Simulation summary

## orthorhombic B1 Fe3 [Pnma], uniaxial strain ε = +1% along [001]
MACE-MPA-0 (machine-learned potential) results
energy relative to the unstrained cell: 0.656 meV/atom
uniaxial stress, positive in tension: 2.145 GPa

## hexagonal As2 Cu1 Zr2 [P6₃/mmc]
PBEsol results
remark: without LO-TO splitting
highest zone-center phonon frequency: 302 cm⁻¹

## L12 TiPd₃, biaxial ε_∥ = -1.2%, (111) plane
PBEsol results
lowest optical phonon at the zone centre (negative if imaginary): 143.3 cm⁻¹

## tetragonal Ag4 Al3 Ca2 Mg1 [P4̄m2]
PBEsol results
remark: without LO-TO splitting
highest zone-center phonon frequency: 294 cm⁻¹

## C6H8As2 [P21/c]
HSE06+D3 results
mean electron effective mass: 0.50 electron masses

## monoclinic Cr3 Pd7 [C2/m], nonmagnetic calculation
PBEsol results
volume: 14 Å³ per atom

## tetragonal Ag4 Co1 Cu1 W2 [P4/mmm]
TM results
calculated band gap: 0.0 eV

## trigonal Hf1 O6 Sc1 Ta1 [P3̄1c], -2.25% biaxial strain in (0001), no Poisson relaxation
HSE06 results
mean distance to the nearest neighbour: 1.993 Å
shortest distance from Ta to its first shell of neighbours: 1.967 Å
longest distance from Ta to its first shell of neighbours: 1.967 Å

## Ti3Ru4Ir2Al3 [P-3m1]
PBEsol results
volume: 14 Å³ per atom

## double perovskite Sr₂CrTaO₆, spins antiparallel between neighbouring (111) planes
r2SCAN results
largest spin moment on one atom: 2.755 μB
energy relative to the ferromagnetic start: -24.53 meV per Cr atom

## CuGeF6 [P-3]
BEEF-vdW results
spin polarisation near the Fermi level: -21.85 %
largest spin moment on one atom: 0.968 μB

## GdSn3 [P4/mmm], -1% uniaxial strain along [110]
PBEsol+U+SOC results
net magnetic moment: 0.0 μB per atom

## rhombohedral C2 Mo3 N2 Nb1 [R3̄m]
PET-MAD-S 1.6 (machine-learned potential) results
volume: 11 Å³ per atom

## rhombohedral Br3 Cs3 Mo1 O3 [R3]
HSEsol results
calculated band gap: 3.9 eV

## Mo4AlGeC2 [P-6m2]
PBEsol results
volume: 13 Å³ per atom

## orthorhombic Cr1 Hf2 Mo1 N2 [Amm2]
PET-OMat-S (machine-learned potential) results
shear modulus (Hill average): 85.01 GPa
Young's modulus (Hill average): 224.9 GPa
Poisson's ratio (Hill average): 0.323
longitudinal speed of sound in a polycrystal: 5.388 km/s
transverse speed of sound in a polycrystal: 2.758 km/s
elastic Debye temperature: 389.2 K

## hexagonal Pt1 Ru9 [P6̄m2]
GFN1-xTB (tight binding) results
volume: 15 Å³ per atom

## trigonal Mo3 Nb4 W2 [P3̄m1]
PBEsol results
remark: doubtful
density of states within about 0.2 eV of the Fermi level: 0.554 states/eV per atom

## trigonal Al2 Cr4 Fe1 O1 [P3̄m1]
PBEsol results
net magnetic moment: 0.2 μB per atom

## tetragonal Br2 Cl4 Cs1 Nb1 Rb1 [I4̄m2], uniaxial strain ε = -1.5% along [001]
SevenNet-l3i5 (machine-learned potential) results
energy relative to the unstrained cell: 0.155 meV/atom
uniaxial stress, positive in tension: -0.098 GPa

## monoclinic Ge3 Ni5 Pt3 Si5 [Cm], under 6 GPa
r2SCAN results
density of states within about 0.4 eV of the Fermi level: 0.288 states/eV per atom

## Cu3Au-type Ni₃Sn, +1% biaxial strain in (001), no Poisson relaxation
PBEsol results
mean Fermi velocity: 1.465 10⁵ m/s
energy relative to the unstrained cell: 2.978 meV/atom
mean in-plane stress, positive in tension: 3.969 GPa

## monoclinic Hf3 S4 Te2 [C2/m]
r²SCAN+D3(BJ) results
formation energy: -1.6 eV per atom

## Sr2CaMgCu4Sb4 [C2/m], +1% biaxial strain in the (001) plane
r2SCAN results
longest distance from Mg to its first shell of neighbours: 3.233 Å
strain normal to the (001) plane: -0.589 %